Simulation summary

Within HISS, Ba2CuPd (space group R3m) (remark: without LO-TO splitting) is found to have a highest-frequency Γ mode without LO–TO splitting of 144 cm^-1.
Ba2O6PdTi (space group Fm-3m) (using the Ba2ZrPdO6 cell parameters) was studied in r2SCAN, where its avg. NN distance rNN equals 2.199 Å and its average Ti-site bond length (6 nearest neighbors) equals 2.017 Å.